First-principles data

| Crystal | Symmetry | Functional | Remark | Heat of formation [eV/atom] |
|---|---|---|---|---|
| Cd1 Mg1 Te4 Zn2 | #111 | r²SCAN | - | -0.67 |
| In4 N1 P1 Sb2 | #160 | GGA-PBEsol | - | 0.15 |
| CsNaS | P-6m2 | HSE | - | -1.06 |
| As3 B2 Ga4 Sb3 | #156 | HSE | - | 0.11 |
| As1 Ga1 In1 P1 | #25 | HSE | doubtful: it includes the strain energy of another functional's geometry | -0.39 |
| In4 N1 P3 | #8 | r2SCAN+SOC | - | -0.21 |
| Cu2 Ge1 | #225 | DFT-LDA | - | 0.14 |
| C3 Ir2 N1 Pt2 Sr4 | #69 | LAK | doubtful: it includes the strain energy of another functional's geometry | -0.51 |